Simulation summary

Q: What does HSE06 ΔSCF on r2SCAN+rVV10 geometries give for a surface Si atom (bonded to 3 Si, and to Cl of the adsorbate; 1.5 Å below the adsorbate-free surface's top heavy atom) beside reacted AlCl3 (split into AlCl2F (with F from the slab, on F) and Cl (on Si)) on F/Si(100)-(2×1) (1 ML, one F per dimer atom) (coverage 0.85 per nm²) (remark: its lab check passed, but had no case like this; other products may be lower)?
A: The BE(Si 2p3/2) relative to E_vac of the surface prior to adsorption (single-line experimental calibration) is 106.63 eV and the binding energy offset of the silicon 2p3/2 photoemission peak from the substrate's own peak is 0.91 eV.